{"formula": "tetragonal LaMo10Sc", "sg": "No. 139", "xc": "DFT-LDA", "average DOS within approximately ±0.4 eV of the Fermi level [states/eV per atom]": 0.759}
{"formula": "cubic BaCoIn3", "sg": "No. 221", "xc": "hybrid DFT (HSE06)", "remark": "without LO-TO splitting", "ω_max(Γ) [cm-1]": 255}
{"formula": "Ti6ZrMoC4", "sg": "R3m", "xc": "DFT (r2SCAN)", "average DOS within approximately ±0.4 eV of the Fermi level [states/eV per atom]": 0.646}
{"formula": "rhombohedral BBr2Cd2O3Rb", "sg": "No. 155", "xc": "r2SCAN+D4", "atomic volume [A^3/atom]": 27.0}
{"formula": "γ′-GaSe", "sg": "No. 166", "xc": "DFT-LDA", "enthalpy of formation [eV/atom]": -0.55, "measured": "GaSe (phase not stated): formation enthalpy -146.4 kJ/mol (298 K)"}
{"formula": "orthorhombic Ga5InSi2Sr4", "sg": "No. 44", "xc": "hybrid DFT (HSE06)", "theoretical band gap [eV]": 0.00}
{"formula": "Li2AcAlTeSe2S", "sg": "P1", "xc": "hybrid DFT (HSE06)", "theoretical band gap [eV]": 2.82}
{"formula": "MnCo", "sg": "Pmma", "xc": "optB86b-vdW", "frequency of the lowest Γ-point optical mode (negative values denote imaginary frequencies) [cm-1]": 151.0}
{"formula": "rhombohedral Cu4KP3", "sg": "No. 166", "xc": "DFT (r2SCAN)", "remark": "without LO-TO splitting", "ω_max(Γ) [cm-1]": 339}
{"formula": "Sr2MnTeO6", "sg": "Fm-3m", "xc": "HSE12", "remark": "not the ground state; doubtful", "mh* (harmonic average over directions) [mₑ]": 0.794}
{"formula": "tetragonal I3PbRb", "sg": "No. 140", "xc": "TASK", "mh* (harmonic average over directions) [mₑ]": 0.276}
{"formula": "Sr2HgO2Br2", "sg": "C2/m", "xc": "r2SCAN+D3(BJ)", "atomic volume [A^3/atom]": 23.2}
{"formula": "tetragonal CdMg2Se4Zn", "sg": "No. 82", "xc": "DFT (PBEsol)", "theoretical band gap [eV]": 1.65}
{"formula": "BaSnV2O8", "sg": "P-3m1", "xc": "HISS+SOC", "frequency of the lowest Γ-point optical mode (negative values denote imaginary frequencies) [cm-1]": 21.35}
{"formula": "monoclinic AuClCs4I2", "sg": "No. 10", "xc": "DD-r2SCANH", "theoretical band gap [eV]": 5.33}
{"formula": "tetragonal SbSc2Se", "sg": "No. 123", "case": "lattice parameters set to Sc2AsSe values", "xc": "hybrid DFT (HSE06)", "average DOS within approximately ±0.2 eV of the Fermi level [states/eV per atom]": 0.275, "⟨vF⟩ [10⁵ m/s]": 8.533}
{"formula": "Cu2Si", "sg": "R-3m", "xc": "DFT (r2SCAN)", "ρλ product along [001] [10⁻¹⁶ Ω m²]": 11.24}
{"formula": "tetragonal MoRuTaV", "sg": "No. 99", "xc": "DFT (PBEsol)", "Debye temperature from elastic wave velocities [K]": 406.8}
{"formula": "Sc3PdGa2", "sg": "P4/mmm", "xc": "rVV10", "average DOS within approximately ±0.2 eV of the Fermi level [states/eV per atom]": 0.501}
{"formula": "cubic PoS3Sr4", "sg": "No. 221", "xc": "DFT (r2SCAN)", "mean electronic dielectric constant ε∞": 4.717, "long-wavelength refractive index n∞ averaged over polarisation directions": 2.172, "Δn (ne − no)": 0.000}
{"formula": "orthorhombic ordered AlP0.5As0.5", "sg": "No. 26", "case": "under uniaxial strain of +0.5% in the [100] direction", "xc": "mBEEF", "theoretical minimum direct energy gap [eV]": 2.309}
{"formula": "In2GaAl2N5", "sg": "I-4m2", "xc": "DFT (PBEsol)", "K0 [GPa]": 170}
{"formula": "rhombohedral Cd2Hg2Te7Zn3", "sg": "No. 160", "xc": "hybrid DFT (HSE06)", "length of lattice vector a [Å]": 4.514, "lattice constant c [Å]": 77.58, "ρ [g/cm³]": 6.241, "average distance from each atom to its closest neighbor [Å]": 2.733}
{"formula": "davemaoite (CaO3Si)", "sg": "No. 221", "xc": "DFT (r2SCAN)", "εs": 19.9, "measured": "CaO3Si (wollastonite, P-1): static permittivity 6.57 (60 Hz, 250 mesh powder in liquid, powder in dielectric liquid)"}
{"formula": "tetragonal Al4Cu3Ti", "sg": "No. 123", "case": "lattice parameters set to TiCu3Zn4 values", "xc": "hybrid DFT (HSE06)", "theoretical band gap [eV]": 0.00}
{"formula": "Mg2STe", "sg": "P3m1", "case": "+2.25% biaxial strain in the (0001) plane", "xc": "CAM-B3LYP", "atomic volume [A^3/atom]": 28.5}
{"formula": "rhombohedral CdHg3S5Zn", "sg": "No. 160", "xc": "MS1", "theoretical minimum direct energy gap [eV]": 0.250}
{"formula": "orthorhombic AsBiGa2O8", "sg": "No. 65", "xc": "PBEsol+D3(BJ)", "remark": "doubtful: it includes the strain energy of another functional's geometry", "enthalpy of formation [eV/atom]": -1.44}
{"formula": "tetragonal HgPb6Se7", "sg": "No. 139", "xc": "DFT (PBEsol)", "enthalpy of formation [eV/atom]": -0.46}
{"formula": "orthorhombic CdCu2S2Se2Ti", "sg": "No. 42", "xc": "DFT-LDA", "theoretical band gap [eV]": 0.50}
{"formula": "Sb2O5", "sg": "Fdd2", "xc": "DFT (PBEsol)", "εs": 10.1, "measured": "Sb2O5 (phase not stated): static permittivity 20 (anodic passive film on the metal)"}
{"formula": "TiNb5N6", "sg": "P-62m", "xc": "r2SCAN+D3(BJ)", "theoretical band gap [eV]": 0.00}